According to r2SCAN+rVV10, the reaction Hf(NMe2)4 → HfC8H24N4(H)* (in which the surface's O-H bond parts, with what it took from the surface in brackets; Hf(NMe2)4 = tetrakis(dimethylamido)hafnium) at a full inhibitor layer of butylamine (bound by BuNH2 + OH* → C4H10N* + H2O; 4.2 per nm²), less one molecule per cell, on amorphous HfO2 with 6.7 OH per nm² (1.19 nm² cell) (remark: not checked against measurements; one patch of a glass that a learned potential made; the top may be a constrained point on the way into the layer) has a saddle-point energy relative to the isolated reactants of -0.20 eV and a ΔE<sub>TS</sub> = E<sub>TS</sub>(with inhibitor) − E<sub>TS</sub>(without inhibitor), best site on each surface of 2.25 eV.

At the rev-vdW-DF2//r2SCAN+rVV10 level, the reaction Hf(NEtMe)4 → Hf(NEtMe)3* + NEtMe* (Hf(NEtMe)4 = tetrakis(ethylmethylamido)hafnium) at a full inhibitor layer of butylphosphonic acid (bound by BuPO3H2 → PC4H10O3* + ½ H2; 5.4 per nm²), less one molecule per cell, on bare W(110) (1.48 nm² cell) (remark: not checked against measurements; a surface atom is drawn up, over an unknown barrier; from a constrained structure, not a true saddle; its electronic state is in doubt; the inhibitors move aside, over an unknown barrier; the reference layer relaxed to a lower form) shows a saddle-point energy relative to the isolated reactants of 11.42 eV, an activation barrier relative to the adsorbed state of 12.02 eV and a ΔE<sub>TS</sub> = E<sub>TS</sub>(with inhibitor) − E<sub>TS</sub>(without inhibitor), best site on each surface of 14.12 eV.

According to PBE0-D3(BJ) on r2SCAN+rVV10 geometries, the reaction As-As + H2O → As-OH + H-As of one molecule with one As-As bond in vitreous As<sub>2</sub>Se<sub>3</sub> (mean over 3 typical bonds) (remark: barely checked against measurements; a learned potential made the glass; probably about 0.2 eV too low, to judge by coupled cluster on molecules; many such bonds gave no path; at some sites the attacked bond doesn't fully break; at some sites a higher saddle may lie on the way) has a transition-state energy relative to the gas-phase molecule and pristine glass of 2.02 eV and an E<sub>TS</sub> − E(lowest state of the molecule beside the bond) of 2.45 eV.

According to optB88-vdW//r2SCAN+rVV10, the reaction Hf(NEtMe)4 → C12H31HfN4* + H* (by C-H scission; Hf(NEtMe)4 = tetrakis(ethylmethylamido)hafnium) at a full inhibitor layer of 3-hexyne (bound by hexyne → C6H9* + ½ H2; 3.2 per nm²) on clean Ru(0001) surface (1.57 nm² cell) (remark: not checked against measurements) has a saddle-point energy relative to the isolated reactants of 1.14 eV, an activation barrier relative to the adsorbed state of 2.20 eV, a ΔE<sub>TS</sub> = E<sub>TS</sub>(with inhibitor) − E<sub>TS</sub>(without inhibitor), best site on each surface of 3.77 eV and an adsorbed-product state energy with respect to the isolated reactants of 0.58 eV.